First-principles data

Within LAK on r2SCAN geometries, an In atom (bonded to 5 O; to 6 O without the defect; 2.41 Å from the defect) at an O vacancy (charge 0; the missing O was bonded to 1 In, 1 Ga and 1 Zn; nearest metals Ga at 1.7 Å, Zn at 1.8 Å, In at 2.4 Å, Zn at 3.2 Å and In at 3.4 Å) in amorphous InGaZnO4 (remark: such values missed their lab check, which had only other elements; a learned potential made the glass) is found to have a ¹¹⁵In NMR quadrupolar coupling parameter C_Q of -150 MHz.